Calculated properties

compound	symmetry	case	theory	ρ_0λ along c [10⁻¹⁶ Ω m²]
alpha-zirconium	-	-	r²SCAN	11.90
strontium rhodium antimonide SrRhSb	P6_3/mmc	-	PBEsol	30.56
YZrIn	P63/mmc	-	r²SCAN	6.732
intermetallic BaMg2Cu2	I4/mmm	-	r²SCAN	14.21
intermetallic PtAuSn4	P4/mmm	-	r²SCAN	10.72
Ba2YS3	P-3m1	-	r²SCAN	94.42
ThCr2Si2-type SrRh2As2	-	-	r²SCAN	15.99
barium palladium aluminum silicide BaPdAlSi2	I-4m2	on the lattice of CaPdAlSi2	PBEsol	27.78